Al4Ga3SnSr2 (P-4m2) by DFT (r2SCAN) => unscreened Drude plasma frequency ħω_p 4.78 eV, lowest principal unscreened plasma frequency 1.72 eV, energy of the lowest plasmon mode 12.79 eV, percentage of solar radiation absorbed by an opaque slab 38 %, fraction of daylight transmitted by a 10-nm-thick film 15 %, hyperbolic spectral bandwidth Δ(ħω) 0.48 eV
Mg6NiRh2 (P42/mnm) by DFT (r2SCAN) => unscreened Drude plasma frequency ħω_p 4.65 eV, lowest principal unscreened plasma frequency 4.58 eV, energy of the lowest plasmon mode 13.25 eV, −ε′/ε″ (633 nm) 0.37, percentage of solar radiation absorbed by an opaque slab 35 %, fraction of daylight transmitted by a 10-nm-thick film 34 %
LaFeNi2 (P63/mmc) by DFT (r2SCAN) => unscreened Drude plasma frequency ħω_p 2.49 eV, lowest principal unscreened plasma frequency 1.37 eV, energy of the lowest plasmon mode 8.77 eV, percentage of solar radiation absorbed by an opaque slab 42 %, fraction of daylight transmitted by a 10-nm-thick film 20 %, hyperbolic spectral bandwidth Δ(ħω) 0.00 eV
La3Cu4Ag2 (C2/m) by DFT (r2SCAN) => unscreened Drude plasma frequency ħω_p 4.61 eV, lowest principal unscreened plasma frequency 3.81 eV, energy of the lowest plasmon mode 11.24 eV, −ε′/ε″ (633 nm) 1.5, percentage of solar radiation absorbed by an opaque slab 32 %, fraction of daylight transmitted by a 10-nm-thick film 49 %